transition-state theory on rev-vdW-DF2//r2SCAN+rVV10 run on amorphous Al2O3 surface with an OH density of 7.2 nm⁻², Mo(CO)6 adsorbed on a full inhibitor layer of butyl(dimethylamino)dimethylsilane (bound by SiMe2(nBu)(NMe2) + H* → SiC6H15* + C2H7N; 2.7 per nm²), 1.11 nm² supercell, gas pressure 10 Pa (remark: not checked against measurements; one patch of a glass that a learned potential made; the slab has a lower form; with estimated vibrations) finished: log10 of the equilibrium fractional coverage by the intact molecule at 250 °C, ignoring reactions = -9.6
transition-state theory on optB88-vdW//r2SCAN+rVV10 run on clean Cu(111), tetrakis(dimethylamido)hafnium adsorbed on a full inhibitor layer of 1,3-dimethylimidazol-2-ylidene (bound by IMe → C5H7N2* + ½ H2; 3.4 per nm²), less one molecule per cell,, 1.48 nm² supercell, gas pressure 10 Pa (remark: not checked against measurements; with estimated vibrations) finished: log10 of the equilibrium fractional coverage by the intact molecule at 250 °C, ignoring reactions = -4.4